DFT results

When a freestanding sheet of ScAsSe2Te is calculated with PET-OMat-S (machine-learned potential), the lowest optical phonon frequency at Γ (imaginary shown as negative) is 54.07 1/cm.
We ran GFN1-xTB (tight binding) on 3C-SiC (F-43m) and found that its ΔE relative to P63mc is -21.27 meV/atom.
We ran r²SCAN on NbAl2 (Fm-3m, #225) (remark: doubtful) and found that its electronic DOS in a window of about ±0.2 eV centered on the Fermi energy is 0.984 states/eV per atom and its mean carrier speed at the Fermi energy is 4.142 10⁵ m/s.
We ran GGA-PBEsol on La2ScAlO6 (R-3) (+1.6% biaxial strain in the (0001) plane) (remark: doubtful) and found that its CBM effective mass is 2.19 mₑ.
We ran GGA-PBE on HfGeSiN4 (Cm, #8) ((001)-plane biaxial strain: +1.2%) and found that its volume is 11.5 Å3/atom.
When BiSbSe3 (R3m, #160) is calculated with r²SCAN+D3(BJ) (remark: doubtful: it includes the strain energy of another functional's geometry), the E_form is -0.34 eV atom⁻¹.
When Pd4Se (P-421c) (-0.5% biaxial strain in the (001) plane) is calculated with r²SCAN, the volume is 15.8 Å3/atom.
When NbN (Fm-3m) (at 10 GPa) is calculated with DFT-LDA, the electronic DOS in a window of about ±0.2 eV centered on the Fermi energy is 0.462 states/eV per atom and the mean carrier speed at the Fermi energy is 8.730 10⁵ m/s.
When Y2InN3 (P-3m1) is calculated with HSE, the computed band gap is 2.35 eV.
We ran GGA-PBEsol on Y6CoBr10 (P-1, #2) (ε_[100] = -3%, uniaxial) (remark: doubtful: the cells may differ in a second way, such as a distortion that only some of them made, so their differences needn't come from the stated change) and found that its lattice parameter b is 8.949 Å, its unit cell dimension c is 8.982 Å, its calculated density is 4.609 g/cc, its average nearest-neighbor distance ⟨dNN⟩ is 2.735 Å, its shortest Co–neighbor distance in the first coordination shell is 2.526 Å and its largest Co–ligand distance in the first coordination shell is 2.621 Å.
When K6MnO4 (P63mc) (spins alternating (0001) planes) is calculated with GGA-PBEsol, the unit-cell edge length a is 8.449 Å, the unit cell dimension c is 6.519 Å, the calculated density is 2.913 g/cc and the average nearest-neighbor distance ⟨dNN⟩ is 2.369 Å.
In the lab, WO3 (phase not stated) shows a band gap of 2.6 eV (direct). When tungstic oxide (WO3) (P4/nmm, #129) is calculated with PBE0@PBE, the computed band gap is 2.83 eV.